B2GP-PLYP-D3(BJ)//ωB97X-D3(BJ) run on the gas-phase ion-pair formation e⁻ + Hf(CH2Ph)Cl3 → HfCl3⁻ + CH2Ph⁺ + e⁻ (remark: not checked against measurements) finished: thermodynamic threshold (T = 0 K) = 8.94 eV
CCSD(T)//ωB97X-D3(BJ) run on gas-phase dissociative electron attachment e⁻ + InMe(vinyl) → InMe + C2H3⁻ (remark: not checked against measurements) finished: thermodynamic threshold (T = 0 K) = 0.73 eV
r2SCAN-D4//ωB97X-D3(BJ) run on the gas-phase ion-pair formation e⁻ + ZrClBr → ZrBr⁺ + Cl⁻ + e⁻ (remark: not checked against measurements) finished: thermodynamic threshold (T = 0 K) = 8.32 eV
ωB97M-V//ωB97X-D3(BJ) run on gas-phase EI fragmentation HfHCl3 + e⁻ → [HfCl3]⁺ + H + 2e⁻ (remark: not checked against measurements) finished: thermodynamic threshold (T = 0 K) = 11.06 eV
r2SCAN-D4//ωB97X-D3(BJ) run on dissociative attachment process e + HfOI2 → I + HfOI⁻ in the gas phase (remark: not checked against measurements) finished: thermodynamic threshold (T = 0 K) = 1.89 eV
r2SCAN-D4//ωB97X-D3(BJ) run on gas-phase ion-pair formation e⁻ + CuH(acac) → Cu(acac)⁺ + H⁻ + e⁻, acac: acetylacetonato (remark: not checked against measurements) finished: thermodynamic threshold (T = 0 K) = 8.83 eV
CCSD(T)//ωB97X-D3(BJ) run on the gas-phase dissociative electron attachment e⁻ + Zn(allyl)Cl → Zn(allyl) + Cl⁻ (remark: not checked against measurements) finished: thermodynamic threshold (T = 0 K) = 1.10 eV
r2SCAN-D4//ωB97X-D3(BJ) run on gas-phase ion-pair formation e⁻ + ZrCl2(NMe2) → ZrCl2⁺ + NMe2⁻ + e⁻ (remark: not checked against measurements) finished: thermodynamic threshold (T = 0 K) = 10.76 eV
B2GP-PLYP-D3(BJ)//ωB97X-D3(BJ) run on gas-phase ion-pair formation e⁻ + CuCl(thf) → CuCl⁻ + THF⁺ + e⁻, thf: tetrahydrofuran (remark: not checked against measurements) finished: thermodynamic threshold (T = 0 K) = 9.55 eV
PBE0-D3(BJ)//ωB97X-D3(BJ) run on gas-phase ion-pair formation e⁻ + Ru(PhEt)(C4H6) → Ru(C4H6)⁻ + PhEt⁺ + e⁻, PhEt: ethylbenzene, ligand: butadiene (remark: not checked against measurements) finished: thermodynamic threshold (T = 0 K) = 11.20 eV
CCSD(T)//ωB97X-D3(BJ) run on gas-phase ion-pair formation e⁻ + AuMe(NH3) → AuMe⁻ + NH3⁺ + e⁻ (remark: not checked against measurements) finished: thermodynamic threshold (T = 0 K) = 10.77 eV
PBE0-D3(BJ)//ωB97X-D3(BJ) run on dissociative attachment process e + CF2BrI → I + CF2Br⁻ in the gas phase (remark: not checked against measurements) finished: thermodynamic threshold (T = 0 K) = -0.06 eV
r2SCAN-D4//ωB97X-D3(BJ) run on gas-phase dissociative electron attachment e⁻ + MoCp(OH) → MoCp + OH⁻ (remark: not checked against measurements) finished: thermodynamic threshold (T = 0 K) = 3.61 eV
B2GP-PLYP-D3(BJ)//ωB97X-D3(BJ) run on free-electron attachment to vapor-phase MoO2Cl2(OH2) releasing one oxygen atom and leaving MoOCl2(OH2)⁻ as a loosely bound adduct of its fragments (remark: not checked against measurements) finished: thermodynamic threshold (T = 0 K) = 4.34 eV
B2GP-PLYP-D3(BJ)//ωB97X-D3(BJ) run on dissociative electron attachment to gas-phase NbO(NH2)3 forming NH2⁻ and NbO(NH2)2 (remark: not checked against measurements; a structure keeps a stray imaginary mode) finished: thermodynamic threshold (T = 0 K) = 3.40 eV
ωB97M-V//ωB97X-D3(BJ) run on the gas-phase dissociative electron attachment e⁻ + NMe2 → NMe + CH3⁻, parent molecule: dimethylaminyl radical (remark: not checked against measurements) finished: thermodynamic threshold (T = 0 K) = 3.03 eV
B2GP-PLYP-D3(BJ)//ωB97X-D3(BJ) run on gas-phase dissociative electron attachment e⁻ + MoCl5(NHtBu) → MoCl5⁻ + NHtBu (remark: not checked against measurements; the neutral has a lower form) finished: thermodynamic threshold (T = 0 K) = -2.06 eV
ωB97M-V//ωB97X-D3(BJ) run on gas-phase dissociative ionization e⁻ + SbH2(tBu) → SbH2⁺ + tBu + 2 e⁻ (remark: not checked against measurements) finished: thermodynamic threshold (T = 0 K) = 10.67 eV
PBE0-D3(BJ)//ωB97X-D3(BJ) run on dissociative electron ionisation of an isolated PtO(OH) molecule into PtO⁺, neutral OH and 2 outgoing electrons (remark: not checked against measurements) finished: thermodynamic threshold (T = 0 K) = 13.14 eV
r2SCAN-D4//ωB97X-D3(BJ) run on gas-phase EI fragmentation CrO2Cl + e⁻ → [CrO2]⁺ + Cl + 2e⁻ (remark: not checked against measurements; the double hybrid and the other functionals disagree) finished: thermodynamic threshold (T = 0 K) = 13.58 eV
B2GP-PLYP-D3(BJ)//ωB97X-D3(BJ) run on dissociative attachment process e + VOCl2 → Cl + VOCl⁻ in the gas phase (remark: not checked against measurements) finished: thermodynamic threshold (T = 0 K) = 2.62 eV
ωB97M-V//ωB97X-D3(BJ) run on gas-phase ion-pair formation e⁻ + BMe2(StBu) → BMe(StBu)⁺ + CH3⁻ + e⁻ (remark: not checked against measurements) finished: thermodynamic threshold (T = 0 K) = 10.08 eV
ωB97M-V//ωB97X-D3(BJ) run on gas-phase dissociative electron attachment e⁻ + SnMe2(SiH3) → SnMe(SiH3) + CH3⁻ (remark: not checked against measurements) finished: thermodynamic threshold (T = 0 K) = 1.76 eV
B2GP-PLYP-D3(BJ)//ωB97X-D3(BJ) run on dissociative electron ionisation of an isolated H2NO molecule giving neutral NH2, O⁺ and 2 outgoing electrons (remark: not checked against measurements) finished: thermodynamic threshold (T = 0 K) = 17.36 eV